Calculated properties

We ran r2SCAN+rVV10 on C9H6O2 (P-1, no. 2) and found that its C45 is -3.8 GPa, its C46 is 2.3 GPa and its C56 is 1.2 GPa.
When Hf5Ge3 (P6_3/mcm, no. 193) is calculated with r2SCAN meta-GGA, the plasma energy is 3.05 eV, the Fermi velocity v_F (rms) is 4.27 ×10⁵ m/s, the ρ·λ is 23.7 ×10⁻¹⁶ Ω m², the ω_p,min is 2.57 eV, the ω_p,max is 3.84 eV and the electrical resistivity times electron mean free path (ρ·λ) for transport along the best axis is 15.8 ×10⁻¹⁶ Ω m².
When Ca3Pd3Tl2Pb (Amm2, no. 38) is calculated with r2SCAN meta-GGA, the plasma energy is 3.94 eV, the Fermi velocity v_F (rms) is 5.84 ×10⁵ m/s, the ρ·λ is 20.9 ×10⁻¹⁶ Ω m², the ω_p,min is 3.71 eV, the ω_p,max is 4.19 eV and the electrical resistivity times electron mean free path (ρ·λ) for transport along the best axis is 18.3 ×10⁻¹⁶ Ω m².
When CrZrF6 (I4/mmm) is calculated with r2SCAN+U, the effective mass of holes in the a–b plane is 15 mₑ and the effective hole mass along the crystallographic c axis is 1.1 mₑ.
When Ba2Sr6Ag (Fm-3m, no. 225) is calculated with r2SCAN meta-GGA, the modulus of elasticity in shear is 5.9 GPa, the Young modulus is 15.2 GPa, the Poisson's ratio is 0.30, the mass density is 3.03 g/cc, the bulk modulus is 12.4 GPa and the universal anisotropy index A^U is 1.1.
When Tl3Cu2CrF9 (C2/m) is calculated with r2SCAN+U, the calculated band gap with SOC is 0.00 eV.
We ran r2SCAN+rVV10 on CsDyCdSe3 (Cmcm, no. 63) and found that its m_e*[100] is 0.28 mₑ, its electron mass parallel to the c-axis is 1.1 mₑ and its electron m* (∥ b) is 1.2 mₑ.
We ran r2SCAN shifted to the HSE06 gap on BaAl2Si3O4N4 (Cmc21) and found that its long-wavelength index of refraction is 1.77, its high-frequency dielectric constant is 3.12, its real refractive index (589 nm) is 1.79, its static electronic birefringence is 0.034, its double refraction for 589 nm light is 0.035 and its constringence is 52.